Compound  Symmetry  Theory  Result
CrFe3Ti4  P4/mmm, #123  DFT (r2SCAN)  shear modulus 100 GPa; Young's modulus E 253 GPa; Poisson's ratio σ 0.26; mass density 6.51 g/cm^3; bulk modulus 178 GPa; universal anisotropy index (5G_V/GR + KV/KR − 6) 0.25
BaOSb2Sr3  I4mm, #107  r2SCAN+rVV10  shortest Sr–O bond length 2.51 angstrom; shortest Ba–O bond length 3.37 angstrom; shortest Ba–Sb bond length 3.39 angstrom; shortest Sr–Sb bond length 3.42 angstrom
Al3PdPt2Zr3  P-62m, #189  DFT (r2SCAN)  free-carrier plasma frequency 3.06 eV; root-mean-square Fermi velocity 5.15 ×10⁵ m/s; ρλ 27.6 ×10⁻¹⁶ Ω m²; minimum unscreened plasma frequency 0.91 eV; maximum plasma frequency 5.14 eV; ρ0λ along the best axis 9.79 ×10⁻¹⁶ Ω m²
Al5Ir6Mn  Cmmm, #65  DFT (r2SCAN)  bulk modulus 246 GPa
AlGe6Pr2  C2/m, #12  DFT (r2SCAN)  average volume of praseodymium atoms by Bader partitioning 21.3 Å³; average volume of aluminum atoms by Bader partitioning 9.1 Å³; average volume of germanium atoms by Bader partitioning 23.7 Å³
Au12Ca  I4/mmm, #139  DFT (r2SCAN)  ε2 at 0.5 eV excluding the intraband (Drude) term 105; ε2 at 0.75 eV excluding the intraband (Drude) term 47; ε2 at 1 eV excluding the intraband (Drude) term 31; ε2 at 1.25 eV excluding the intraband (Drude) term 25; ε2 at 1.5 eV excluding the intraband (Drude) term 17; ε2 at 2 eV excluding the intraband (Drude) term 8.1
AlNb6Ta  Pm-3, #200  DFT (r2SCAN)  electron occupation of the 5d subshell per tantalum atom 3.8; tantalum 5d band centre (filled states only, Fermi level at zero) -1.83 eV; electron occupation of the 4d subshell per niobium atom 4.3; niobium 4d band centre (filled states only, Fermi level at zero) -1.76 eV; electron occupation of the 3p subshell per aluminum atom 2.3; aluminum 3p band centre (filled states only, Fermi level at zero) -2.30 eV
Cs4K3NaF8  R-3m  DFT (r2SCAN)  electron effective mass for density of states calculations 0.60 mₑ; conduction band effective density of states Nc at 300 K 1.2e+19 per cm³; energy separation between the two lowest conduction bands 0.01 eV; hole mass 11 mₑ; hole DOS effective mass 13 mₑ; Nv at 300 K 1.2e+21 per cm³
La2GaSiBr2  P3m1  r2SCAN+rVV10  enthalpy of formation -1.50 eV/atom
Pd2Pt3Rh2  C2/m, #12  DFT (r2SCAN)  Bader partial charge averaged over Rh sites 0.20 e; Bader partial charge averaged over Pd sites 0.09 e; Bader partial charge averaged over Pt sites -0.19 e
CaO8Si3Zn  P-1, #2  hybrid DFT (HSE06)  theoretical minimum direct band gap 6.08 eV; theoretical Eg (with SOC) 6.08 eV
Ir3LaSn2  P6/mmm, #191  DFT (r2SCAN)  450 nm reflectance 43 %; 550 nm reflectance 56 %; 633 nm reflectance 61 %; 650 nm reflectance 62 %
Ga3NiSc3  C2/m, #12  DFT (r2SCAN)  Bader partial charge averaged over Sc sites 1.54 e; Bader partial charge averaged over Ni sites -1.06 e; Bader partial charge averaged over Ga sites -1.18 e
C19H16ClNO2  P-1, #2  r2SCAN+rVV10  electron occupation of the 2p subshell per nitrogen atom 3.6; band center ε_2p − E_VBM of occupied N states -3.06 eV; electron occupation of the 3p subshell per chlorine atom 5.1; band center ε_3p − E_VBM of occupied Cl states -3.10 eV
C4H6AgN3  I-42d  r2SCAN+rVV10  average volume of silver atoms by Bader partitioning 23.9 Å³; average volume of carbon atoms by Bader partitioning 8.3 Å³; average volume of nitrogen atoms by Bader partitioning 13.1 Å³; average volume of hydrogen atoms by Bader partitioning 6.5 Å³
GaHfMoO6  P4_2nm, #102  r2SCAN+U shifted to the HSE06 gap  theoretical onset–gap separation (E_onset − E_gap) 0.05 eV; photon energy at which the direct absorption coefficient reaches 10 μm⁻¹ 3.51 eV; optical absorption coefficient for vertical transitions at a wavelength of 589 nm 0.00 per μm; ideal solar cell efficiency for a 0.5 μm thick absorber with direct absorption only 11.6 %
Ga2RhY  Cmcm, #63  DFT (r2SCAN)  optical dielectric constant (real part, 633 nm) -2.2; imaginary dielectric function ε2(633 nm) 18
BiLiSnTe3  P3m1, #156  r2SCAN + spin-orbit coupling  valence-band spin-splitting energy 110 meV; energy separation of the spin-split conduction bands 200 meV; spin-splitting parameter α of the conduction band 1.3 eV Å
Cl6CrLiRb2  P-3m1, #164  r2SCAN+U+rVV10  avg. spin mag. moment per Cr (own + induced) 3 μB
Gd3ZnO  Pm-3m  DFT (r2SCAN)  C_abs/V of a small sphere in water (400–700 nm) 20 μm²/μm³; C_abs/V of a small sphere in water (700–1350 nm) 6.3 μm²/μm³
Ba2Ag4Au3In  P-4m2  DFT (r2SCAN)  shear modulus 12.2 GPa; Young's modulus E 34.2 GPa; Poisson's ratio σ 0.40; mass density 9.46 g/cm^3; bulk modulus 56.4 GPa; universal anisotropy index (5G_V/GR + KV/KR − 6) 0.29
Ca2OSe  P4/nmm, #129  r2SCAN shifted to the HSE06 gap  photon energy at which the direct absorption coefficient reaches 1 μm⁻¹ 4.01 eV; theoretical onset–gap separation (E_onset − E_gap) 0.49 eV; photon energy at which the direct absorption coefficient reaches 10 μm⁻¹ 4.52 eV; optical absorption coefficient for vertical transitions at a wavelength of 589 nm 0.00 per μm; ideal solar cell efficiency for a 0.5 μm thick absorber with direct absorption only 0.1 %
Fe10Si2Y  Immm, #71  DFT (r2SCAN)  g(EF) 0.59 per eV per atom
ScCrC2  P63/mmc  DFT (r2SCAN)  theoretical band-gap energy 0.00 eV